Computed values

a-SiO2 with an OH site density of 4.1 sites/nm², reaction AlH3(NMe3) → AlH3* + NMe3 (AlH3(NMe3) = trihydrido(trimethylamine)aluminium) at a full inhibitor layer of (dimethylamino)trimethylsilane (bound by SiMe3(NMe2) + H* → SiC3H9* + C2H7N; 2.8 per nm²), 1.45 nm² cell / HSE06-D3(BJ)//r²SCAN+rVV10 (remark: not checked against measurements; from a constrained structure, not a true saddle; one patch of a glass that a learned potential made; the products lie above the transition state; the slab has a lower form) / transition-state energy (relative to the separated reactants) 0.09 eV / shift of the transition-state energy by the inhibitor (inhibited less uninhibited surface, each at its best site) 0.47 eV
clean W(110), reaction ZrCl4 → ZrCl3* + Cl* at a full inhibitor layer of butanethiol (bound by BuSH → C4H9S* + ½ H2; 6.1 per nm²), 1.48 nm² cell / rev-vdW-DF2//r²SCAN+rVV10 (remark: not checked against measurements; the top may be a constrained point on the way into the layer) / transition-state energy (relative to the separated reactants) 3.68 eV